First-principles data

compound & system & method & remark & enthalpy change from reactants to products at 298 K [kJ mol⁻¹] \\
\hline
gas-phase formation of IrHF$_{5}$ and AlH$_{2}$F from IrF$_{6}$ and AlH$_{3}$ via ligand exchange & - & PBE0-D3(BJ)//ωB97X-D3(BJ) & not checked against measurements; strong spin-orbit coupling is left out & -194.5 \\
oxidative addition step Rh(acac)(CO) (g) + SiH$_{2}$Cl$_{2}$ (g) → Rh(SiH$_{2}$Cl)(acac)Cl(CO) (g) & acac: acetylacetonate & r²SCAN-D4//ωB97X-D3(BJ) & the same calculation in ωB97M-V missed its lab check on transition metals' reaction enthalpies & -138.0 \\